- low-density a-InGaZnO4 model with ρ = 5.24 g·cm⁻³, O atom (bonded to 1 In and 3 Zn; 3.28 Å from the defect) at interstitial H (charge -1; as a hydroxyl; nearest metals Zn at 2.7 Å, In at 2.8 Å, Ga at 2.8 Å, In at 3.0 Å and Zn at 3.1 Å): DFT-r2SCAN (remark: not checked against measurements; a learned potential made the glass; metals trap two of the electrons, and in HSE06 such forms are almost never as stable as charge +1; includes a lasting rearrangement of the glass; without the cell's charged background, about 0.2 eV higher per unit of positive charge; with the core hole its sign may differ) initial-state oxygen 1s core-electron binding energy minus its mean value in the film without defects 0.00 eV, initial-state O 1s core-level shift (CLS) from the same atom's binding energy in the pristine structure 0.04 eV